Calculated properties

Cu$_{3}$Zn$_{2}$ intermetallic (space group R$\bar{3}$m, rhombohedral), ε$_{biax}$ = +3% in the (0001) plane by GGA-PBE → strain perpendicular to the (0001) plane -2.823 %
Cd1 Hg1 S1 Te1 (space group R3m, rhombohedral), ε$_{biax}$ = +3% in the (0001) plane by GGA-PBE → strain perpendicular to the (0001) plane -2.212 %
vanadium aluminum oxide (VAl$_{3}$O$_{6}$) (space group R3, rhombohedral), ε$_{biax}$ = -2% in the (0001) plane by GGA-PBE → strain perpendicular to the (0001) plane 1.313 %
Au1 Ge2 Sb1 Te5 (space group P3m1, trigonal), ε$_{biax}$ = -2% in the (0001) plane by rev-vdW-DF2 → strain perpendicular to the (0001) plane 2.963 %
magnesium zinc oxide (MgZn$_{4}$O$_{5}$) (space group R3m, rhombohedral), ε$_{biax}$ = -0.75% in the (0001) plane by GGA-PBE → strain perpendicular to the (0001) plane 0.516 %
lithium vanadium oxide (Li$_{8}$VO$_{6}$) (space group R$\bar{3}$, rhombohedral), ε$_{biax}$ = -2% in the (0001) plane by GGA-PBE → strain perpendicular to the (0001) plane 1.340 %
3R-MoSe$_{2}$ (space group R3m, rhombohedral), ε$_{biax}$ = -0.5% in the (0001) plane by rev-vdW-DF2 → strain perpendicular to the (0001) plane 0.335 %
indium gallium aluminum arsenide (In$_{3}$Ga$_{2}$Al$_{2}$As$_{7}$) (space group R3m, rhombohedral), ε$_{biax}$ = +1% in the (0001) plane by GGA-PBEsol → strain perpendicular to the (0001) plane -0.536 %
In1 N1 P1 Sc1 (space group P3m1, trigonal), ε$_{biax}$ = +1.5% in the (0001) plane by GGA-PBE → strain perpendicular to the (0001) plane -1.249 %
S7 Se1 Ta1 W3 (space group P3m1, trigonal), ε$_{biax}$ = +1.5% in the (0001) plane by PBE+D3(BJ) → strain perpendicular to the (0001) plane -0.430 %
bismuth selenide (Bi$_{2}$Se) (space group P$\bar{3}$m1, trigonal), ε$_{biax}$ = +0.5% in the (0001) plane by r2SCAN+D3(BJ) → strain perpendicular to the (0001) plane -0.508 %
C1 Ge1 Si2 (space group P6$_{3}$mc, hexagonal), ε$_{biax}$ = +3% in the (0001) plane by GGA-PBE → strain perpendicular to the (0001) plane -1.031 %
scandium niobium selenide (ScNbSe$_{4}$) (space group P$\bar{6}$m2, hexagonal), ε$_{biax}$ = -1.2% in the (0001) plane by PBE+D3(BJ) → strain perpendicular to the (0001) plane 0.937 %
kagome LuMn$_{6}$Sn$_{6}$, ε$_{biax}$ = +1% in the (0001) plane by GGA-PBE → strain perpendicular to the (0001) plane -0.384 %
GeSi5C5Sn (space group P3m1), +1.2% biaxial strain in the (0001) plane by rev-vdW-DF2 → strain perpendicular to the (0001) plane -0.174 %
hafnium zirconium tin sulfide (HfZrSnS$_{6}$) (space group P3m1, trigonal), ε$_{biax}$ = -1% in the (0001) plane by PBE+D3(BJ) → strain perpendicular to the (0001) plane 0.488 %
Ag6TeSe5 (space group P3m1), -4.5% biaxial strain in the (0001) plane by GGA-PBE → strain perpendicular to the (0001) plane 3.568 %
ZnHgSSe (space group R3m), +1% biaxial strain in the (0001) plane by GGA-PBEsol → strain perpendicular to the (0001) plane -0.796 %
hcp Fe (space group P6$_{3}$/mmc, hexagonal), ε$_{biax}$ = +0.5% in the (0001) plane by GGA-PBEsol → strain perpendicular to the (0001) plane -0.260 %
S3 Se1 Te2 Zn6 (space group P3m1, trigonal), ε$_{biax}$ = +1.6% in the (0001) plane by GGA-PBEsol → strain perpendicular to the (0001) plane -0.903 %
aluminum indium gallium oxide (Al$_{2}$InGaO$_{6}$) (space group P$\bar{3}$m1, trigonal), ε$_{biax}$ = -0.8% in the (0001) plane by GGA-PBE → strain perpendicular to the (0001) plane 0.573 %
GeBi4Te7 (space group P-3m1), +1% biaxial strain in the (0001) plane by rev-vdW-DF2 → strain perpendicular to the (0001) plane -1.108 %
niobium tungsten molybdenum sulfide (NbWMo$_{2}$S$_{8}$) (space group P3m1, trigonal), ε$_{biax}$ = +2% in the (0001) plane by PBE+D3(BJ) → strain perpendicular to the (0001) plane -0.561 %
InAlCO (space group P3m1), -1.2% biaxial strain in the (0001) plane by GGA-PBEsol → strain perpendicular to the (0001) plane 0.948 %
Au$_{4}$Zn intermetallic (space group R$\bar{3}$m, rhombohedral), ε$_{biax}$ = -2.4% in the (0001) plane by GGA-PBE → strain perpendicular to the (0001) plane 2.667 %
scandium aluminum nitride (ScAlN$_{2}$) (space group P$\bar{3}$m1, trigonal), ε$_{biax}$ = +1.5% in the (0001) plane by GGA-PBEsol → strain perpendicular to the (0001) plane -0.507 %
Ge2 S5 Sb1 Sc1 (space group P3m1, trigonal), ε$_{biax}$ = -1% in the (0001) plane by rev-vdW-DF2 → strain perpendicular to the (0001) plane 0.708 %
TiSi2C3 (space group P3m1), -1.5% biaxial strain in the (0001) plane by GGA-PBEsol → strain perpendicular to the (0001) plane 0.719 %
Ga2 N1 P1 (space group P3m1, trigonal), ε$_{biax}$ = +3% in the (0001) plane by GGA-PBE → strain perpendicular to the (0001) plane -1.230 %
C3 N1 Ti4 (space group R$\bar{3}$m, rhombohedral), ε$_{biax}$ = -2.4% in the (0001) plane by GGA-PBEsol → strain perpendicular to the (0001) plane 1.301 %
LaRu3Si2 (space group P6/mmm), +1.2% biaxial strain in the (0001) plane by GGA-PBEsol → strain perpendicular to the (0001) plane -1.703 %
tantalum niobium vanadium nitride (Ta$_{3}$NbV$_{2}$N$_{6}$) (space group P321, trigonal), ε$_{biax}$ = -0.8% in the (0001) plane by GGA-PBEsol → strain perpendicular to the (0001) plane 0.388 %